LDA predicts that CdPbSe₂ (space group P4/mmm) (remark: doubtful: it includes the strain energy of another functional's geometry) has an energy of mixing from PbSe and CdSe in the Fm-3m structure of 54.98 meV/atom.